DFT results

Formula  Symmetry  Case  Functional  Remark  Result
otherwise clean Si(001)-2×1  -  reaction SiH3* → SiH2* + H* (decomposition of an adsorbed fragment; the group's H moves to a surface Si atom that is three or more bonds from its site, and its Si atom bonds to a surface Si atom that is two bonds from its site) at the two atoms of one dimer (Si-SiH3 and Si-H), 2.36 nm² cell  transition-state theory on RPBE//r2SCAN+rVV10  r2SCAN+rVV10 missed its lab check on barriers; a bare dimer is flat rather than buckled in some state; a spin crossing wasn't calculated  log10 of the rate constant in s⁻¹ at 400 °C 4.5; log10 of the rate constant in s⁻¹ at 600 °C 6.3; log10 of the rate constant in s⁻¹ at 800 °C 7.5
dried amorphous SiO$_{2}$ surface with strained, exposed Si and a free OH density of 1.4 nm⁻²  -  C atom (bonded to 3 H and Hf) of intact adsorbed HfCp2Me2, adsorbed at a surface density of 0.69 × 10¹⁴ per cm²  PBEsol ΔSCF on r2SCAN+rVV10 geometries  not checked against measurements; one small patch, and a learned potential made the glass; the surface is metastable, as it has a lower form; partly dissociated, with a bond stretched by over 18%; at best metastable, as a reacted form is lower  core-level C 1s binding-energy shift (relative to C bonded to 3 H and Hf in gaseous HfCp2Me2) 1.50 eV
polar orthorhombic (Pca21) ZrO$_{2}$ with La on 12.5% of the cation sites and compensating vacancies on 3.12% of the O sites  -  epitaxially strained to the (001) plane of the polar phase at -2% biaxial strain, in its own lowest-energy orientation, single Zr$_{28}$La$_{4}$O$_{62}$ SQS  DFT (LDA)  not checked against measurements; the best-oriented polar phase is strongly distorted  calculated VBM–CBM gap (counting any defect levels) 3.56 eV
reaction Ir(EtCp)(chd)* → Ir(chd)* + (EtCp)* on Ir(111) precovered with 3.7 NH per nm²  -  1.61 nm² cell, chd: 1,3-cyclohexadiene  optB88-vdW//rev-vdW-DF2  the same calculation in rev-vdW-DF2 missed its lab check on clean surfaces' barriers; the layer has a lower arrangement that the search missed; the search may have missed a lower arrangement of the layer; any barrier to entering the layer is left out; DFT didn't follow the whole path; the saddle is mainly another motion than the bond's breaking  transition-state energy relative to the gas-phase reactant 0.11 eV
iridium oxide  P4$_{2}$/mnm  argon trapped by the oxygen vacancy, Ar adjacent to 3 Ir and 6 O  DFT-r2SCAN  -  d$_{min}$(Ar-Ir) 2.19 Å; d$_{min}$(Ar-O) 2.61 Å; Ar offset from the closest perfect-lattice O position (a vacancy) 0.42 Å
the reaction AlH3(N(CH3)3)* → AlH3* + N(CH3)3* on Al-terminated θ-CuAl2(001) precovered with 3.3 (Cp) per nm²  -  1.83 nm² cell  harmonic transition-state theory on optB88-vdW//rev-vdW-DF2  the same calculation in rev-vdW-DF2 missed its lab check on clean surfaces' barriers; the barrier may be far too high, as the path may not begin at the reactant's lowest pose; the saddle has no imaginary mode on a rigid slab; the surface itself rearranges; the layer rearranges into a higher form than its reference, and a lower one may exist; the search may have missed a lower arrangement of the layer; any barrier to entering the layer is left out; may be too fast, as any rise to the separated fragments isn't counted  base-10 logarithm of the reaction probability per incident gas molecule at 300 °C, if not blocked by the layer -4.5
SiBr$_{4}$/monoclinic ZrO$_{2}$(-111) adsorption system, bare surface  -  coverage 0.75 per nm², reacted: split into SiBr3 (on O and Zr) and Br (on Zr), 1 Br-Si bond opened  HSE06-D3//r2SCAN+rVV10  not checked against measurements; other products may be lower  reaction energy for chemisorption from the gas, with reaction at the surface (negative = exothermic) -3.49 eV
N replacing O near the interface between an Al$_{2}$O$_{3}$ overlayer and Al$_{0.25}$Ga$_{0.75}$N(0001)  -  4.7 Å into the amorphous Al2O3 from interface 1, the Ga face, (0001), of Al0.25Ga0.75N against Al2O3, at a site bonded to 3 Al, Fermi level at the VBM of Al0.25Ga0.75N, against N2 molecules and O2 molecules  DFT-r2SCAN  one site in one model; includes a wider rearrangement of the stack; not checked against measurements  E$_{f}$ (q = +2) 4.50 eV; E$_{f}$ (q = +1) 5.31 eV